Simulation summary

HSE06 run on La8 S1 Sb2 Se1 Te4 (C2/m) finished: volume = 32.2 Å³ per atom
PBEsol run on Co4Ni3Ga (I4/mmm) finished: magnetic moment = 0.90 μB per atom
PBEsol run on Mn6FeInO2 (Fm-3m) finished: formation energy per atom = -0.25 eV/atom
LDA run on C26H12Br4FeO2S12 (C2/c) finished: density of states within about 0.4 eV of the Fermi energy = 0.105 states/eV per atom, spin polarisation near the Fermi level = -36.58 %, largest single-site spin moment (m_max) = 3.576 μB
PET-OMat-S (machine-learned potential) run on intermetallic FeCo2Pd (P3m1) finished: c44 = 27.24 GPa, ν_VRH = 0.358, longitudinal sound speed in the polycrystalline material = 4.652 km/s, isotropic aggregate V_S = 2.187 km/s, θ_D from the mean sound velocity = 316.9 K
HSE06 run on cadmium zinc telluride (CdZnTe2) (P-4m2), +1% [110] uniaxial strain finished: threshold energy for strong absorption (10 per micrometer) = 3.014 eV, spectral reflectance at 589 nm = 24.70 %, index of refraction at 589 nm = 2.970, optical extinction coefficient at a wavelength of 589 nm = 0.129, index of refraction at 193 nm = 1.975, optical extinction coefficient at a wavelength of 193 nm = 1.868
rVV10 run on S3 Se1 Zr2 (Fmm2), at 12 GPa finished: theoretical energy band gap = 0.00 eV
rev-vdW-DF2 run on Sn2ZrS4Te2 (P-3m1), -1.5% uniaxial strain along [11-20] finished: volume = 25.5 Å³ per atom